First-principles data

BEEF-vdW gives the V2MoCr (110) surface [P4/mmm] (8.4 Å film) a DOS within ~0.2 eV of E_F of 1.057 states/eV per atom.